DFT results

When ZrSe3 [P21/m] (-3% biaxial strain in the (001) plane) is calculated with r2SCAN+rVV10 (remark: doubtful: the gap is so narrow that the bands may be crossed or inverted), the calculated smallest direct gap is 0.503 eV.
We ran r2SCAN meta-GGA on Mo3S5Se [Cm] (remark: doubtful: it includes the strain energy of another functional's geometry) and found that its energy of formation is -0.72 eV/atom.
When cubic IrTa7 [Pm-3, no. 200] is calculated with PET-MAD-S 1.6 (machine-learned potential), the energy of formation is -0.24 eV/atom.
When trigonal MoTiNbS6 [P3m1, no. 156] is calculated with r2SCAN+D3(BJ) (remark: without LO-TO splitting), the top optical phonon is 446 cm-1.
We ran DFT (PBEsol) on rhombohedral InHfS2 [R-3m, no. 166] and found that its volume is 23.3 Å³/atom.
When hexagonal GaPtV [P-62m, no. 189] is calculated with PBEsol+DMFT, the largest lasting moment of a d shell in the paramagnet is 1.026 μB, the largest instantaneous moment of a d shell is 2.165 μB and the mass enhancement of the quasiparticles is 1.861.
When PbZn3Se4 [R3m] is calculated with DFT (PBEsol), the calculated band gap is 0.61 eV.
When GePtO4 [I41md] is calculated with SevenNet-l3i5 (machine-learned potential), the energy of formation is -1.02 eV/atom.